Computed values

ScCu2Si2 (space group I4/mmm) | r2SCAN, for the best-conducting or the mean polarisation (remark: above a zero of ε1 at 0.96 eV that is too damped to count) | energy of the lowest plasmon for the best-conducting or the mean polarisation: 17.57 eV
In3Pd2Dy3 (space group Cmcm, no. 63) | r2SCAN+rVV10, for the best-conducting or the mean polarisation (remark: above a zero of ε1 at 2.84 eV that is too damped to count) | energy of the lowest plasmon for the best-conducting or the mean polarisation: 12.48 eV
rock-salt LaSe (space group Fm-3m, no. 225) | r2SCAN, for the best-conducting or the mean polarisation (remark: above a zero of ε1 at 2.05 eV that is too damped to count) | energy of the lowest plasmon for the best-conducting or the mean polarisation: 11.33 eV
Pd5SnSe2 (space group I4/mmm) | r2SCAN+rVV10, for the best-conducting or the mean polarisation (remark: above a zero of ε1 at 0.54 eV that is too damped to count) | energy of the lowest plasmon for the best-conducting or the mean polarisation: 15.03 eV
Os3Mo (space group P63/mmc, no. 194), wavelength: 633, thickness: 10 | r2SCAN, for the best-conducting or the mean polarisation (remark: above a zero of ε1 at 2.06 eV that is too damped to count) | energy of the lowest plasmon for the best-conducting or the mean polarisation: 13.10 eV
Ba6Ti7Ta9O42 (space group P3), wavelength: 633, thickness: 10 | r2SCAN, for the best-conducting or the mean polarisation | energy of the lowest plasmon for the best-conducting or the mean polarisation: 0.61 eV
Zn2Ni6C (space group P4/mmm, no. 123) | r2SCAN, for the best-conducting or the mean polarisation (remark: above a zero of ε1 at 0.21 eV that is too damped to count) | energy of the lowest plasmon for the best-conducting or the mean polarisation: 15.09 eV
Hf4SiN2 (space group Cmcm, no. 63) | r2SCAN, for the best-conducting or the mean polarisation (remark: above a zero of ε1 at 0.81 eV that is too damped to count) | energy of the lowest plasmon for the best-conducting or the mean polarisation: 18.74 eV